DFT results

r2SCAN+rVV10 run on SiH₃(NiPr₂)/r-TiO₂(110) (clean), coverage 0.87 per nm², reacted: its Si on 1 O, rearranged, and in the adsorbate 1 Si-H bond opened and 1 N-H bond formed (remark: not checked against measurements; electrons probably enter the slab's conduction band, so it's sensitive to the cell and method; depends on the slab's thickness; other products may be lower) finished: reactive adsorption energy from the gas (negative if exothermic) = -2.22 eV
r2SCAN+rVV10 run on MeOH adsorbed on bare 4H-SiC(11-20), coverage 0.93 per nm², reacted: split into CH3O (on Si) and H (on C), 1 O-H bond opened (remark: this method missed its lab check; other products may be lower) finished: reactive adsorption energy from the gas (negative if exothermic) = -3.48 eV